Calculated properties

YCo2Sn (Fm-3m)
functional: r2SCAN
formation energy: -0.23 eV/atom

scheelite-type BaWO4 (I41/a)
functional: HSE06
theoretical band gap: 6.32 eV

IrSi3As3 (Cm, #8)
functional: r²SCAN+rVV10
magnetic moment: 0.00 μB/atom

Os3ReB2 (P3m1, #156)
functional: r2SCAN
volume: 11.6 Å³/atom